Relaxed structures from a DFT study of interstitial Li at the As core of the Lomer edge dislocation in GaAs (F-43m)

They can include metastable forms and reference structures, such as a clean host or a free molecule. Learned potentials proposed many of the starting structures, and made any amorphous part.

The defect in the dipole's cell (As280Ga280Li, net moment 1 μB), relaxed in r2SCAN:
561
Lattice="19.9079 -20.1493 -2.0116 19.9108 20.1493 1.9971 0 0 16.0337" pbc="T T T"
Ga 19.956 -17.988 -0.001
As 22.05 -16.56 -0.008
As 18.083 -16.495 -0.007
Ga 24.43 -12.285 -0.009
Ga 20.445 -12.24 -0.007
Ga 16.546 -12.137 -0.007
Ga 12.631 -11.979 -0.005
As 26.508 -10.891 -0.01
As 18.533 -10.75 -0.007
As 22.457 -10.807 -0.008
As 10.615 -10.675 -0.003
As 14.637 -10.677 -0.005
Ga 8.636 -6.677 -0.002
Ga 12.599 -6.674 -0.005
Ga 16.499 -6.562 -0.006
Ga 20.37 -6.473 -0.008
Ga 24.38 -6.468 -0.009
Ga 28.466 -6.392 -0.009
Ga 32.552 -6.391 -0.004
As 10.616 -5.362 -0.003
As 6.73 -5.225 -0.002
As 14.504 -5.224 -0.004
As 18.356 -5.036 -0.007
As 22.32 -5.026 -0.008
As 26.358 -4.978 -0.008
As 34.676 -4.989 0.006
As 30.512 -4.869 -0.007
Ga 9.402 -1.238 -0.003
Ga 11.836 -1.239 -0.003
Ga 5.561 -0.82 0.001
Ga 15.68 -0.822 -0.006
Ga 1.554 -0.734 0.009
Ga 19.692 -0.741 -0.007
Ga 23.729 -0.697 -0.007
Ga 37.338 -0.65 0.039
Ga 27.803 -0.623 -0.009
Ga 33.24 -0.617 -0.003
As 19.561 -19.398 1.996
Ga 18.301 -15.08 1.997
Ga 22.261 -15.135 1.995
As 20.336 -13.662 1.997
As 24.347 -13.737 1.994
As 16.477 -13.514 1.998
Ga 18.532 -9.357 1.997
Ga 22.458 -9.362 1.996
Ga 26.497 -9.402 1.994
Ga 30.516 -9.409 1.995
Ga 10.617 -9.332 2.001
Ga 14.627 -9.331 1.999
As 8.607 -8.018 2.002
As 12.624 -8.016 2
As 16.578 -7.931 1.999
As 20.472 -7.897 1.997
As 24.466 -7.928 1.995
As 28.503 -7.887 1.995
Ga 10.617 -4.03 2.001
Ga 6.849 -3.864 2.002
Ga 14.389 -3.863 2
Ga 18.162 -3.623 1.998
Ga 22.132 -3.594 1.996
Ga 26.222 -3.52 1.996
Ga 34.813 -3.511 1.999
Ga 30.512 -3.368 1.996
As 8.793 -2.512 2.001
As 12.441 -2.514 2.001
As 5.126 -2.213 2.004
As 16.112 -2.213 1.998
As 20.049 -2.146 1.997
As 24.059 -2.117 1.997
As 36.993 -2.119 1.996
As 28.217 -2.019 1.995
As 32.821 -2.015 1.995
Ga 8.187 1.91 2.003
Ga 13.05 1.908 2
Ga 4.059 2.103 2.006
Ga 17.179 2.098 1.998
Ga 21.191 2.146 1.998
Ga 25.119 2.21 1.996
Ga 35.939 2.221 1.994
Ga 28.792 2.676 1.995
Ga 32.261 2.68 1.993
As 10.616 3.103 2.001
As 6.243 3.467 2.002
As 14.991 3.466 2
As 19.096 3.583 1.999
As 23.061 3.645 1.997
As 26.769 3.93 1.996
As 34.283 3.935 1.991
As 30.526 4.275 1.994
Ga 8.595 7.713 2.002
Ga 12.628 7.711 2.001
Ga 16.708 7.859 2
Ga 20.699 7.9 1.998
Ga 24.598 8.005 1.997
Ga 28.512 8.168 1.994
As 10.612 9.235 2.003
As 14.628 9.256 2.003
As 18.685 9.336 2.001
As 22.61 9.393 1.999
As 26.504 9.469 1.996
Ga 24.649 13.584 1.997
Ga 16.756 13.681 2.003
Ga 20.779 13.676 2.004
As 18.822 15.12 2.007
As 22.79 15.112 2
Ga 19.956 -17.988 3.992
As 22.05 -16.56 3.998
As 18.083 -16.495 4
Ga 24.431 -12.284 3.999
Ga 20.445 -12.24 4
Ga 16.546 -12.137 4.001
Ga 12.631 -11.979 4.004
As 26.508 -10.891 3.998
As 18.533 -10.75 4.001
As 22.457 -10.807 4
As 10.615 -10.674 4.005
As 14.637 -10.677 4.003
Ga 8.635 -6.676 4.006
Ga 12.6 -6.674 4.004
Ga 16.5 -6.562 4.003
Ga 20.37 -6.473 4.001
Ga 24.381 -6.467 3.999
Ga 28.469 -6.389 3.998
Ga 32.564 -6.385 3.997
As 10.616 -5.362 4.005
As 6.729 -5.225 4.006
As 14.505 -5.224 4.004
As 18.357 -5.036 4.002
As 22.321 -5.026 4
As 26.359 -4.978 4
As 34.685 -4.977 3.996
As 30.518 -4.868 3.997
Ga 9.402 -1.238 4.005
Ga 11.835 -1.239 4.005
Ga 5.559 -0.82 4.007
Ga 15.68 -0.822 4.003
Ga 1.549 -0.733 4.008
Ga 19.692 -0.741 4.002
Ga 23.73 -0.697 4.001
Ga 37.326 -0.684 3.994
Ga 27.805 -0.623 3.998
Ga 33.244 -0.618 3.996
As 7.753 0.529 4.006
As 13.482 0.529 4.004
As 3.684 0.698 4.008
As 17.554 0.696 4.002
As 21.586 0.746 4.002
As 25.616 0.826 4
As 35.439 0.833 3.995
As 29.282 1.338 3.999
As 31.771 1.342 3.996
Ga 10.614 4.629 4.005
Ga 6.403 4.91 4.006
Ga 14.829 4.907 4.004
Ga 18.883 5.006 4.003
Ga 22.844 5.057 4.001
Ga 26.68 5.302 4
Ga 34.374 5.308 3.995
Ga 30.526 5.575 3.998
As 8.581 6.209 4.006
As 12.649 6.208 4.005
As 16.794 6.409 4.004
As 20.808 6.481 4.002
As 24.664 6.629 4.001
As 28.516 6.835 3.999
As 32.535 6.837 3.997
Ga 14.635 10.748 4.005
Ga 18.683 10.784 4.003
Ga 22.613 10.788 4.002
Ga 26.517 10.814 4
As 16.672 12.22 4.005
As 20.67 12.249 4.004
As 24.565 12.215 4.001
As 12.627 12.262 4.008
Ga 22.988 16.527 4.004
Ga 19.019 16.561 4.008
As 21.1 18.005 4.004
As 19.572 -19.391 6
Ga 18.301 -15.08 6.003
Ga 22.26 -15.135 6.002
As 20.336 -13.662 6.004
As 24.347 -13.738 6.002
As 16.477 -13.514 6.006
Ga 18.532 -9.357 6.006
Ga 22.458 -9.362 6.004
Ga 26.497 -9.402 6.002
Ga 30.517 -9.409 6
Ga 10.617 -9.332 6.009
Ga 14.627 -9.331 6.007
As 8.607 -8.018 6.01
As 12.624 -8.016 6.008
As 16.578 -7.931 6.007
As 20.472 -7.897 6.005
As 24.466 -7.928 6.003
As 28.503 -7.887 6.001
Ga 10.617 -4.03 6.009
Ga 6.849 -3.864 6.01
Ga 14.389 -3.863 6.008
Ga 18.162 -3.623 6.006
Ga 22.132 -3.594 6.004
Ga 26.222 -3.52 6.003
Ga 34.812 -3.511 5.992
Ga 30.513 -3.368 5.999
As 8.793 -2.512 6.009
As 12.441 -2.514 6.009
As 5.125 -2.213 6.011
As 16.112 -2.213 6.007
As 20.049 -2.146 6.006
As 24.059 -2.117 6.005
As 36.993 -2.12 5.99
As 28.217 -2.019 6.002
As 32.821 -2.014 5.998
Ga 8.187 1.91 6.01
Ga 13.05 1.908 6.008
Ga 4.059 2.103 6.01
Ga 17.179 2.098 6.006
Ga 21.191 2.146 6.006
Ga 25.119 2.21 6.004
Ga 35.938 2.221 5.995
Ga 28.792 2.676 6.003
Ga 32.261 2.68 5.998
As 10.616 3.103 6.009
As 6.243 3.467 6.01
As 14.991 3.466 6.008
As 19.096 3.584 6.007
As 23.061 3.645 6.005
As 26.769 3.93 6.004
As 34.283 3.935 5.999
As 30.526 4.275 6.001
Ga 8.597 7.714 6.01
Ga 12.629 7.713 6.009
Ga 16.708 7.862 6.008
Ga 20.698 7.903 6.006
Ga 24.597 8.006 6.005
Ga 28.512 8.168 6.003
As 10.613 9.236 6.009
As 14.629 9.258 6.009
As 18.684 9.339 6.007
As 22.609 9.395 6.005
As 26.503 9.469 6.004
Ga 24.647 13.585 6.004
Ga 16.757 13.685 6.007
Ga 20.775 13.675 6.007
As 18.823 15.123 6.006
As 22.789 15.112 6.005
Ga 37.339 -0.649 7.946
Ga 19.956 -17.984 8.005
As 22.05 -16.56 8.006
As 18.084 -16.492 8.009
Ga 24.43 -12.285 8.007
Ga 20.445 -12.24 8.009
Ga 16.546 -12.137 8.01
Ga 12.631 -11.979 8.012
As 26.508 -10.891 8.006
As 18.533 -10.75 8.01
As 22.457 -10.807 8.008
As 10.615 -10.675 8.013
As 14.638 -10.677 8.011
Ga 8.635 -6.676 8.014
Ga 12.599 -6.674 8.012
Ga 16.499 -6.562 8.011
Ga 20.37 -6.473 8.009
Ga 24.38 -6.468 8.007
Ga 28.465 -6.391 8.004
Ga 32.552 -6.39 7.997
As 10.616 -5.362 8.013
As 6.729 -5.224 8.014
As 14.504 -5.224 8.012
As 18.356 -5.036 8.01
As 22.32 -5.026 8.009
As 26.358 -4.978 8.008
As 34.677 -4.988 7.985
As 30.512 -4.869 8.002
Ga 9.402 -1.238 8.013
Ga 11.836 -1.239 8.013
Ga 5.561 -0.82 8.014
Ga 15.68 -0.822 8.011
Ga 1.554 -0.734 8.007
Ga 19.692 -0.741 8.01
Ga 23.729 -0.697 8.009
Ga 27.803 -0.623 8.005
Ga 33.24 -0.618 7.997
As 7.754 0.529 8.014
As 13.482 0.529 8.012
As 3.685 0.698 8.015
As 17.554 0.696 8.01
As 21.586 0.746 8.01
As 25.615 0.827 8.008
As 35.435 0.839 8.004
As 29.281 1.338 8.007
As 31.77 1.343 8.003
Ga 10.614 4.629 8.013
Ga 6.403 4.91 8.014
Ga 14.829 4.907 8.012
Ga 18.883 5.006 8.011
Ga 22.844 5.058 8.009
Ga 26.68 5.302 8.008
Ga 34.374 5.308 8.003
Ga 30.527 5.574 8.006
As 8.581 6.209 8.014
As 12.649 6.208 8.012
As 16.794 6.409 8.012
As 20.808 6.481 8.009
As 24.664 6.629 8.009
As 28.516 6.834 8.007
As 32.535 6.837 8.005
Ga 14.635 10.748 8.012
Ga 18.684 10.784 8.01
Ga 22.612 10.789 8.009
Ga 26.517 10.814 8.008
As 16.672 12.219 8.009
As 20.67 12.25 8.009
As 24.565 12.215 8.008
As 12.627 12.262 8.009
Ga 22.988 16.527 8.007
Ga 19.02 16.561 8.004
As 21.1 18.006 8.006
As 19.573 -19.388 10.012
Ga 18.301 -15.079 10.014
Ga 22.26 -15.136 10.012
As 20.336 -13.661 10.013
As 24.347 -13.738 10.011
As 16.477 -13.514 10.014
Ga 18.532 -9.357 10.014
Ga 22.457 -9.362 10.012
Ga 26.495 -9.403 10.01
Ga 30.51 -9.414 10.009
Ga 10.617 -9.333 10.017
Ga 14.627 -9.331 10.015
As 8.607 -8.018 10.018
As 12.624 -8.016 10.016
As 16.578 -7.931 10.015
As 20.472 -7.897 10.013
As 24.466 -7.929 10.012
As 28.501 -7.888 10.009
Ga 10.617 -4.03 10.017
Ga 6.85 -3.864 10.017
Ga 14.389 -3.863 10.017
Ga 18.162 -3.623 10.014
Ga 22.13 -3.594 10.013
Ga 26.218 -3.52 10.011
Ga 34.753 -3.521 9.963
Ga 30.499 -3.37 10.004
As 8.794 -2.511 10.017
As 12.441 -2.514 10.018
As 5.127 -2.212 10.019
As 16.111 -2.213 10.015
As 20.049 -2.146 10.014
As 24.057 -2.117 10.014
As 36.989 -2.088 9.969
As 28.211 -2.018 10.01
As 32.8 -2.003 10.006
Ga 8.186 1.91 10.018
Ga 13.05 1.908 10.016
Ga 4.059 2.103 10.019
Ga 17.178 2.098 10.014
Ga 21.191 2.146 10.014
Ga 25.118 2.21 10.012
Ga 35.941 2.224 10.005
Ga 28.792 2.676 10.012
Ga 32.261 2.678 10.007
As 10.615 3.103 10.017
As 6.243 3.467 10.019
As 14.991 3.466 10.016
As 19.096 3.584 10.015
As 23.061 3.645 10.013
As 26.769 3.93 10.012
As 34.283 3.935 10.007
As 30.526 4.274 10.01
Ga 8.596 7.713 10.017
Ga 12.628 7.711 10.016
Ga 16.708 7.86 10.016
Ga 20.699 7.9 10.014
Ga 24.598 8.005 10.013
Ga 28.512 8.168 10.011
As 10.613 9.235 10.015
As 14.628 9.256 10.014
As 18.684 9.337 10.013
As 22.609 9.394 10.012
As 26.504 9.469 10.012
Ga 24.648 13.584 10.011
Ga 16.756 13.68 10.01
Ga 20.778 13.677 10.01
As 18.821 15.121 10.005
As 22.79 15.113 10.01
Ga 19.956 -17.985 12.02
As 22.05 -16.56 12.017
As 18.084 -16.492 12.018
Ga 24.43 -12.285 12.016
Ga 20.445 -12.24 12.018
Ga 16.546 -12.137 12.019
Ga 12.631 -11.979 12.02
As 26.507 -10.891 12.015
As 18.533 -10.75 12.018
As 22.457 -10.807 12.017
As 10.615 -10.675 12.022
As 14.637 -10.677 12.02
Ga 8.637 -6.677 12.023
Ga 12.6 -6.674 12.021
Ga 16.499 -6.562 12.02
Ga 20.37 -6.473 12.017
Ga 24.379 -6.469 12.016
Ga 28.46 -6.396 12.015
Ga 32.502 -6.428 12.013
As 10.617 -5.362 12.022
As 6.733 -5.223 12.023
As 14.505 -5.224 12.021
As 18.356 -5.036 12.019
As 22.319 -5.026 12.017
As 26.356 -4.978 12.017
As 34.656 -4.993 12.013
As 30.504 -4.866 12.014
Ga 9.402 -1.238 12.022
Ga 11.835 -1.239 12.022
Ga 5.56 -0.821 12.024
Ga 15.679 -0.822 12.019
Ga 1.553 -0.731 12.024
Ga 19.692 -0.741 12.018
Ga 23.729 -0.697 12.018
Ga 27.801 -0.623 12.015
Ga 33.242 -0.617 12.013
Ga 37.338 -0.641 12.009
As 7.753 0.529 12.023
As 13.482 0.529 12.02
As 3.686 0.698 12.025
As 17.554 0.696 12.018
As 21.585 0.746 12.019
As 25.615 0.827 12.017
As 35.433 0.843 12.012
As 29.281 1.337 12.016
As 31.77 1.342 12.013
Ga 10.613 4.628 12.022
Ga 6.402 4.91 12.023
Ga 14.828 4.907 12.02
Ga 18.883 5.005 12.02
Ga 22.845 5.057 12.018
Ga 26.68 5.302 12.017
Ga 34.374 5.308 12.012
Ga 30.527 5.574 12.014
As 8.58 6.209 12.022
As 12.648 6.208 12.021
As 16.794 6.408 12.02
As 20.808 6.48 12.018
As 24.664 6.629 12.017
As 28.516 6.834 12.015
As 32.535 6.836 12.013
Ga 14.631 10.737 12.02
Ga 18.684 10.775 12.019
Ga 22.617 10.784 12.016
Ga 26.518 10.813 12.016
As 16.67 12.21 12.008
As 20.67 12.245 12.01
As 24.565 12.216 12.016
As 12.624 12.256 12.011
Ga 22.992 16.526 12.011
Ga 19.044 16.567 11.986
As 21.109 18.013 12.015
As 19.572 -19.391 14.025
Ga 18.301 -15.08 14.024
Ga 22.26 -15.135 14.022
As 20.336 -13.661 14.022
As 24.347 -13.738 14.02
As 16.477 -13.514 14.023
Ga 18.532 -9.357 14.023
Ga 22.457 -9.362 14.021
Ga 26.495 -9.403 14.019
Ga 30.51 -9.415 14.02
Ga 10.617 -9.333 14.026
Ga 14.627 -9.331 14.024
As 8.608 -8.018 14.027
As 12.624 -8.016 14.025
As 16.578 -7.931 14.024
As 20.472 -7.897 14.022
As 24.465 -7.928 14.021
As 28.501 -7.888 14.02
Ga 10.617 -4.03 14.026
Ga 6.85 -3.864 14.028
Ga 14.389 -3.863 14.025
Ga 18.162 -3.623 14.023
Ga 22.13 -3.594 14.021
Ga 26.219 -3.52 14.021
Ga 30.498 -3.371 14.024
As 8.793 -2.511 14.026
As 12.441 -2.514 14.026
As 5.127 -2.212 14.029
As 16.111 -2.213 14.024
As 20.048 -2.146 14.022
As 24.057 -2.117 14.022
As 28.211 -2.018 14.02
As 32.799 -2.002 14.02
Ga 8.186 1.91 14.028
Ga 13.05 1.907 14.025
Ga 4.059 2.103 14.03
Ga 17.178 2.098 14.023
Ga 21.191 2.146 14.023
Ga 25.118 2.21 14.021
Ga 35.941 2.225 14.018
Ga 28.792 2.675 14.021
Ga 32.261 2.679 14.017
As 10.615 3.103 14.026
As 6.243 3.467 14.027
As 14.991 3.466 14.025
As 19.096 3.583 14.024
As 23.061 3.645 14.022
As 26.769 3.929 14.021
As 34.283 3.935 14.017
As 30.526 4.274 14.018
Ga 8.594 7.712 14.026
Ga 12.626 7.709 14.026
Ga 16.707 7.857 14.025
Ga 20.7 7.899 14.023
Ga 24.597 8.005 14.022
Ga 28.512 8.168 14.02
As 10.612 9.234 14.026
As 14.627 9.254 14.025
As 18.684 9.334 14.023
As 22.609 9.395 14.022
As 26.504 9.469 14.021
Ga 16.755 13.631 14.025
Ga 20.832 13.636 14.024
Ga 24.655 13.581 14.021
As 18.869 15.098 14.023
As 22.801 15.118 14.022
Li 16.883 16.594 14.024
Ga 34.754 -3.52 14.063
As 36.991 -2.087 14.05
As 7.754 0.529 16.032
As 13.482 0.529 16.029
As 3.685 0.698 16.035
As 17.554 0.696 16.027
As 21.586 0.746 16.027
As 25.615 0.827 16.026
As 35.435 0.839 16.019
As 29.281 1.337 16.025
As 31.77 1.344 16.022
Ga 10.613 4.628 16.03
Ga 6.402 4.91 16.032
Ga 14.828 4.906 16.029
Ga 18.883 5.005 16.028
Ga 22.845 5.057 16.026
Ga 26.68 5.302 16.025
Ga 34.374 5.308 16.021
Ga 30.527 5.574 16.023
As 8.58 6.209 16.031
As 12.648 6.208 16.03
As 16.794 6.407 16.03
As 20.808 6.48 16.027
As 24.664 6.629 16.026
As 28.516 6.834 16.024
As 32.535 6.837 16.022
Ga 14.63 10.737 16.03
Ga 18.685 10.774 16.028
Ga 22.617 10.784 16.028
Ga 26.518 10.813 16.025
As 16.67 12.209 16.041
As 20.67 12.244 16.037
As 24.566 12.215 16.026
As 12.624 12.256 16.04
Ga 22.993 16.525 16.033
As 21.11 18.013 16.029
Ga 19.044 16.567 16.06
